First-principles data

| Crystal | System | Functional | Height of H above the clean surface's top atoms [Å] | Distance from H to the nearest Rh [Å] | Distance from H to the nearest other H of the layer [Å] | Bader charge of H [e] |
|---|---|---|---|---|---|---|
| hydrogen interstitial in the subsurface region of Rh(100) | least strongly bound atom of the H adlayer (15.5 nm⁻², 9 per cell), lowest-energy site at a depth of 2.15 to 4.3 Å, other adatoms remaining on the surface | rev-vdW-DF2 | -3.74 | 1.94 | 5.11 | -0.06 |